Simulation summary

Compound	Space group	Theory	min. optical phonon freq. at Γ (imag. as negative) [cm^-1]
tetragonal CdN2Zr	I41/amd	WC	-29.38